ordered In₀.₂₅Ga₀.₇₅As [P-4m2, #115] by PET-OMAD-S (machine-learned potential) → compression modulus 60 GPa
AlB2-type lutetium diboride by PET-OMAD-S (machine-learned potential) → compression modulus 178 GPa
WC-type zirconium monosulfide [P-6m2, #187] by PET-OMAD-S (machine-learned potential) → compression modulus 141 GPa
ordered Ge₀.₂₅Si₀.₇₅ [R3m, #160] by PBEsol → compression modulus 88 GPa
fcc elemental rhodium, at a pressure of 15 GPa by PET-OMAD-S (machine-learned potential) → compression modulus 384 GPa [observed: Rh (fcc, Fm-3m) at ambient pressure: bulk modulus = 270.5 GPa]
ordered Ta₀.₇₅Nb₀.₂₅C [Pm-3m, #221] by r2SCAN → compression modulus 334 GPa
Al₆ScLi [Fm-3m, #225] by PBE → compression modulus 76 GPa
Ca₂SeO [P4/mmm, #123] by PBEsol → compression modulus 66 GPa
rocksalt strontium monoselenide [Fm-3m, #225] by PBEsol → compression modulus 45 GPa [observed: bulk modulus = 45 GPa]
CuAlTi₂ [P4mm, #99] by PET-OMat-S (machine-learned potential) → compression modulus 115 GPa
elemental tantalum [Im-3m, #229] by PBEsol → compression modulus 209 GPa [observed: bulk modulus = 196.3 GPa (bcc, polycrystal, 298 K)]
Ga2AlN3 [I-4m2] by PBEsol → compression modulus 194 GPa